Q: What does PBE+U give for α-V2O5 (space group Pmmn) (at 5 GPa)?
A: The ΔH relative to I4/mmm is -256.8 meV per atom.

Q: What does PET-OMat-S (machine-learned potential) give for strontium oxide (SrO$_2$) (space group No. 65) (under an applied pressure of 4 GPa)?
A: The ΔH relative to I4/mmm is 103.2 meV per atom.

Task: estimate the r2SCAN+D3(BJ) result for stishovite (SiO2) (space group P42/mnm) (at 6 GPa) (remark: doubtful: it includes the strain energy of another functional's geometry).
Answer: ΔH relative to I4/mmm -294.3 meV per atom